The complex formed by the O self-interstitial and the H interstitial in β-Ga₂O₃ (#12) (μ_tot(q = +2) = 1 μB, μ_tot(q = +1) = 0 μB) was studied in HSE06 + one-dimensional multiphonon theory (remark: the pair isn't bound at some charges; the host also self-traps holes; from an extrapolated curve; other routes probably dominate; the repulsion is overstated; such values missed their lab check badly, and real capture can be far faster), where its direct NMP hole capture cross section, 300 K, charge state +1 equals 6.1e-23 cm², its direct NMP hole capture cross section, 150 K, charge state +1 equals 1.1e-24 cm², its direct NMP hole capture cross section, 450 K, charge state +1 equals 4.5e-22 cm², its direct multiphonon rate coefficient for hole capture at T = 300 K into the defect with initial charge q = +1 equals 3.7e-16 cm³/s and its E_a of the hole-capture cross-section σ_p(T) around 300 K (initial charge state q = +1) equals 0.14 eV.
Substitutional Pb on the Zn site in ZnO (μ_tot(q = +1) = 1 μB, μ_tot(q = 0) = 0 μB) was studied in r2SCAN + one-dimensional multiphonon theory with HSE06 coupling (remark: near or past the s-wave limit, so it only shows fast capture; such values missed their lab check badly, and real capture can be far faster), where its direct nonradiative multiphonon electron capture cross section at T = 300 K, initial charge state +1 equals 1.7e-12 cm².
Substitutional Mg on the Si site in 3C-SiC (#216) (μ_tot(q = +1) = 3 μB, μ_tot(q = 0) = 2 μB) was studied in HSE06 + one-dimensional multiphonon theory (remark: from an extrapolated curve; other routes probably dominate; such values missed their lab check badly, and real capture can be far faster), where its direct nonradiative multiphonon electron capture cross section at T = 300 K, initial charge state +1 equals 6.3e-23 cm², its direct nonradiative multiphonon electron capture cross section at T = 150 K, initial charge state +1 equals 5.1e-23 cm², its direct nonradiative multiphonon electron capture cross section at T = 450 K, initial charge state +1 equals 1.6e-22 cm², its nonradiative electron capture coefficient at 300 K, direct multiphonon emission, for a center initially in charge state +1 equals 1.3e-15 cm³/s and its activation energy of the electron capture cross-section near 300 K, charge state +1 equals 0.04 eV.
Within r2SCAN + one-dimensional multiphonon theory with HSE06 coupling, the complex formed by the N self-interstitial and substitutional Sc on the Ga site in GaN (μ_tot(q = 0) = 1 μB, μ_tot(q = -1) = 0 μB) (remark: other routes probably dominate; depends on where the coupling is taken; such values missed their lab check badly, and real capture can be far faster) is found to have a direct NMP hole capture cross section, 300 K, charge state -1 of 4.7e-17 cm².
Within DD-r2SCAN + one-dimensional multiphonon theory with HSE06 coupling, substitutional C on the O site in A-La₂O₃ (μ_tot(q = -1) = 1 μB, μ_tot(q = -2) = 0 μB) (remark: other routes probably dominate; depends on where the coupling is taken; such values missed their lab check badly, and real capture can be far faster) is found to have a direct nonradiative multiphonon electron capture cross section at T = 300 K, initial charge state -1 of 1e-23 cm².
Within HISS + one-dimensional multiphonon theory with HSE06 coupling, the complex formed by an In-site vacancy and substitutional Si on the Ga site in InGaZnO₄ (#10) (cation-ordered structure, In site coordinated by 6 O, average distance 2.19 Å, total magnetic moment 1 μB for q = -1 and 0 μB for q = -2) (remark: from an extrapolated curve; near or past the s-wave limit, so it only shows fast capture; such values missed their lab check badly, and real capture can be far faster) is found to have a direct NMP hole capture cross section, 300 K, charge state -2 of 3.8e-14 cm².
Substitutional As on the Al site in AlN (μ_tot(q = 0) = 0 μB, μ_tot(q = -1) = 1 μB) was studied in HSE06 + one-dimensional multiphonon theory (remark: one charge is never the lowest (negative U); the carrier changes its orbital on the way; from an extrapolated curve; depends on where the coupling is taken; such values missed their lab check badly, and real capture can be far faster), where its direct nonradiative multiphonon electron capture cross section at T = 300 K, initial charge state 0 equals 9.7e-16 cm², its direct nonradiative multiphonon electron capture cross section at T = 150 K, initial charge state 0 equals 7.5e-16 cm², its direct nonradiative multiphonon electron capture cross section at T = 450 K, initial charge state 0 equals 1.1e-15 cm², its nonradiative electron capture coefficient at 300 K, direct multiphonon emission, for a center initially in charge state 0 equals 2.1e-08 cm³/s and its activation energy of the electron capture cross-section near 300 K, charge state 0 equals 0.01 eV.
The complex formed by an O-site vacancy and substitutional Ge on the Si site in α-quartz SiO₂ (#154) (μ_tot(q = -1) = 1 μB, μ_tot(q = -2) = 0 μB) was studied in HSE06 + one-dimensional multiphonon theory (remark: the same atoms are lower as another defect; the repulsion is overstated; such values missed their lab check badly, and real capture can be far faster), where its direct nonradiative multiphonon electron capture cross section at T = 300 K, initial charge state -1 equals 3.7e-23 cm², its direct nonradiative multiphonon electron capture cross section at T = 450 K, initial charge state -1 equals 5.3e-22 cm², its nonradiative electron capture coefficient at 300 K, direct multiphonon emission, for a center initially in charge state -1 equals 6.1e-16 cm³/s and its activation energy of the electron capture cross-section near 300 K, charge state -1 equals 0.19 eV.
Te on As's site next to a vacancy of As in zinc-blende GaAs (F-43m) (net spin 1 μB at charge +1 and 0 μB at charge 0) was studied in HSE06 + one-dimensional multiphonon theory (remark: one charge is never the lowest (negative U); one vibration describes it poorly; from an extrapolated curve; such values missed their lab check badly, and real capture can be far faster), where its direct NMP hole capture cross section, 300 K, charge state 0 equals 2e-14 cm², its direct NMP hole capture cross section, 150 K, charge state 0 equals 3e-14 cm², its direct NMP hole capture cross section, 450 K, charge state 0 equals 1.5e-14 cm², its direct multiphonon rate coefficient for hole capture at T = 300 K into the defect with initial charge q = 0 equals 3.1e-07 cm³/s and its E_a of the hole-capture cross-section σ_p(T) around 300 K (initial charge state q = 0) equals -0.02 eV.
Substitutional B on the Si site in HfSiO₄ (#141) (μ_tot(q = +1) = 2 μB, μ_tot(q = 0) = 1 μB) was studied in HISS + one-dimensional multiphonon theory with HSE06 coupling (remark: the same atoms are lower as another defect; the carrier changes its orbital on the way; from an extrapolated curve; such values missed their lab check badly, and real capture can be far faster), where its direct NMP hole capture cross section, 300 K, charge state 0 equals 8.1e-15 cm².